First-principles data

crystal; space group; functional; volume per atom [Å^3/atom]
gadolinium rhodium silicide (GdRh2Si2); I4/mmm; r²SCAN0; 16.2